First-principles data

Task: estimate the HSE06 result for Gd on Ga's site in ZnInGaO4 (R3m).
Answer: nearest-neighbour Gd–O distance, charge state 0 2.14 Å and distance of the Gd atom from the lattice site, charge 0 0.06 Å

Q: What does DD-RSH-CAM give for a Gd-on-Zr substitution in zircon-type ZrSiO₄?
A: The nearest-neighbour Gd–O distance, charge state +1 is 2.17 Å, the distance of the Gd atom from the lattice site, charge +1 is 0.22 Å, the nearest-neighbour Gd–O distance, charge state 0 is 2.19 Å, the distance of the Gd atom from the lattice site, charge 0 is 0.12 Å, the nearest-neighbour Gd–O distance, charge state -1 is 2.27 Å and the distance of the Gd atom from the lattice site, charge -1 is 0.00 Å.